Simulation summary

Task: estimate the transition-state theory on optB88-vdW//r2SCAN+rVV10 result for (cyclopentadienyl)tris(dimethylamido)hafnium adsorbed on a full inhibitor layer of 1,2,4-triazole (bound by triazole → C2H3N3*; 2.7 per nm²), less one molecule per cell, on bare W(110) surface (supercell area 1.48 nm², p_gas = 10 Pa) (remark: not checked against measurements; with estimated vibrations).
Answer: log10 of the equilibrium fractional coverage of the molecular (non-dissociated) precursor state at 250 °C, ignoring its reactions -0.1

Task: estimate the transition-state theory on HSE06-D3(BJ)//r2SCAN+rVV10 result for RuO4 adsorbed on a full inhibitor layer of CF3COOH (bound by CF3COOH + NH2* → C2O2F3* + NH3; 3.4 per nm²), less one molecule per cell, on amorphous Si3N4 with surface densities of 4.3 NH2 and 4.3 NH per nm² (supercell area 1.16 nm², p_gas = 10 Pa) (remark: not checked against measurements; one patch of a glass that a learned potential made; the slab has a lower form; with estimated vibrations).
Answer: log10 of the equilibrium fractional coverage of the molecular (non-dissociated) precursor state at 250 °C, ignoring its reactions -6.5

Q: What does transition-state theory on optB88-vdW//r2SCAN+rVV10 give for HfCl4 adsorbed on a full inhibitor layer of trichloro(propyl)silane (bound by Si(nPr)Cl3 → SiC3H7Cl* + 2 Cl*; 1.3 per nm²), less one molecule per cell, on bare Ru(0001) surface (supercell area 1.57 nm², p_gas = 10 Pa) (remark: not checked against measurements; with estimated vibrations)?
A: The log10 of the equilibrium fractional coverage of the molecular (non-dissociated) precursor state at 250 °C, ignoring its reactions is 0.0.

Task: estimate the transition-state theory on rev-vdW-DF2//r2SCAN+rVV10 result for HfCl4 adsorbed on a full inhibitor layer of 1-hexyne (bound by BuCCH → C6H9* + ½ H2; 6.1 per nm²), less one molecule per cell, on bare Cu(111) surface (supercell area 1.48 nm², p_gas = 10 Pa) (remark: not checked against measurements; the adsorbed precursor has a lower state, perhaps behind a barrier; with estimated vibrations).
Answer: log10 of the equilibrium fractional coverage of the molecular (non-dissociated) precursor state at 250 °C, ignoring its reactions -8.9

Task: estimate the transition-state theory on r2SCAN+rVV10 result for methoxo(methyl)bis(methylcyclopentadienyl)hafnium adsorbed on Si(100) (2×1) reconstructed surface with every dimer atom capped by one H (supercell area 1.18 nm², p_gas = 10 Pa) (remark: not checked against measurements).
Answer: log10 of the equilibrium fractional coverage of the molecular (non-dissociated) precursor state at 250 °C, ignoring its reactions -9.1

Task: estimate the transition-state theory on rev-vdW-DF2//r2SCAN+rVV10 result for MoO2Br2 adsorbed on a full inhibitor layer of (dimethylamino)trimethylsilane (bound by SiMe3(NMe2) + H* → SiC3H9* + C2H7N; 2.8 per nm²) on a-SiO2 (4.1 OH/nm²) (supercell area 1.45 nm², p_gas = 10 Pa) (remark: not checked against measurements; one patch of a glass that a learned potential made; the slab has a lower form; with estimated vibrations).
Answer: log10 of the equilibrium fractional coverage of the molecular (non-dissociated) precursor state at 400 °C, ignoring its reactions -11.2

Task: estimate the transition-state theory on ωB97M-V//r2SCAN+rVV10 result for MoO2Cl2 adsorbed on a full inhibitor layer of butylphosphonic acid (bound by BuPO3H2 + OH* → PC4H10O3* + H2O; 3.4 per nm²), less one molecule per cell, on amorphous TiO2 with 4.1 OH per nm² (1.46 nm² cell, gas at 10 Pa) (remark: not checked against measurements; one patch of a glass that a learned potential made; the reference layer relaxed to a lower form; with estimated vibrations).
Answer: log10 of the equilibrium fractional coverage of the molecular (non-dissociated) precursor state at 400 °C, ignoring its reactions -7.7

Q: What does transition-state theory on HSE06-D3(BJ)//r2SCAN+rVV10 give for tricarbonyl(1,3-cyclohexadiene)ruthenium adsorbed on amorphous Al2O3 with 7.2 OH per nm² (1.11 nm² cell, gas at 10 Pa) (remark: not checked against measurements; one patch of a glass that a learned potential made; the slab has a lower form)?
A: The log10 of the equilibrium fractional coverage of the molecular (non-dissociated) precursor state at 250 °C, ignoring its reactions is -5.7.

Q: What does transition-state theory on rev-vdW-DF2//r2SCAN+rVV10 give for MoCl5 adsorbed on a full inhibitor layer of ethanol (bound by EtOH → C2H5O* + ½ H2; 5.9 per nm²), less one molecule per cell, on bare Mo(110) (1.54 nm² cell, gas at 10 Pa) (remark: not checked against measurements; the inhibitors move aside, over an unknown barrier; the reference layer relaxed to a lower form; with estimated vibrations)?
A: The log10 of the equilibrium fractional coverage of the molecular (non-dissociated) precursor state at 400 °C, ignoring its reactions is 0.0.

Q: What does transition-state theory on optB88-vdW//r2SCAN+rVV10 give for MoO2Br2 adsorbed on a full inhibitor layer of aniline (bound by aniline → C6H6N* + ½ H2; 4.5 per nm²) on clean TiN(100) (supercell area 1.78 nm², p_gas = 10 Pa) (remark: not checked against measurements; it binds more strongly between the inhibitors; its electronic state is in doubt; with estimated vibrations)?
A: The log10 of the equilibrium fractional coverage of the molecular (non-dissociated) precursor state at 400 °C, ignoring its reactions is -10.2.

Q: What does transition-state theory on optB88-vdW//r2SCAN+rVV10 give for (benzene)(1,3-cyclohexadiene)ruthenium adsorbed on a-HfO2 (6.7 OH/nm²) (supercell area 1.19 nm², p_gas = 10 Pa) (remark: not checked against measurements; one patch of a glass that a learned potential made)?
A: The log10 of the equilibrium fractional coverage of the molecular (non-dissociated) precursor state at 250 °C, ignoring its reactions is -1.7.

Q: What does transition-state theory on optB88-vdW//r2SCAN+rVV10 give for bis(ethylcyclopentadienyl)ruthenium adsorbed on a full inhibitor layer of (dimethylamino)trimethylsilane (bound by SiMe3(NMe2) + H* → SiC3H9* + C2H7N; 3.4 per nm²) on amorphous InGaZnO4 with 6.9 OH per nm² (1.16 nm² cell, gas at 10 Pa) (remark: not checked against measurements; crowded by its periodic images; one patch of a glass that a learned potential made; the slab has a lower form; with estimated vibrations)?
A: The log10 of the equilibrium fractional coverage of the molecular (non-dissociated) precursor state at 250 °C, ignoring its reactions is -5.8.